First-principles data

We ran HSE06-D3(BJ)//r2SCAN+rVV10 with a CCSD(T) cluster correction on the reaction O-SiCl3* + N2H4 → O-SiCl2(NHNH2)* + HCl (co-reactant's ligand exchange; following O-H* + SiCl4 → O-SiCl3* + HCl; the grafted Si is bonded to one O of the surface) on OH-terminated α-cristobalite SiO2(101) with 4.9 OH nm⁻² as single silanols (calculated in a cell of 1.63 square nanometers) (remark: r2SCAN+rVV10 missed its lab check on barriers; a lower path may exist) and found that its E_act (adsorbed reactants → TS) is 0.97 eV, its relative energy of the TS (separated reactants = 0) is -0.02 eV, its E(TS) − E(adsorbed products) is 0.33 eV and its overall activation energy (maximum energy increase from any state to any later state, including desorption) is 1.01 eV.